Simulation summary

NV defect (q = −1) in 3C-SiC with Sn in three back positions, strain components of −2%, −2% and −2%, and isotopic fractions of 3.32% carbon-13 and 0.5% silicon-29; VASP (PBE) and PyCCE; contact coupling a of ¹³C at C1 81.6 MHz; nuclear memories per centre 0.398; Ramsey time T2* 2.54 µs
NV⁻ defect in diamond containing 0.685% carbon-13 and strained by (−1.5, +1.5, 0)%; r2SCAN with core polarisation; contact coupling a of ¹³C at C1 152 MHz
NV⁻ in 3C-SiC at (−1, −1, 0)% strain, 2.4% ¹³C and 3.5% ²⁹Si; VASP (PBE) and PyCCE; contact coupling a of ¹³C at C1 45.4 MHz; nuclear memories per centre 0.579; Ramsey time T2* 1.86 µs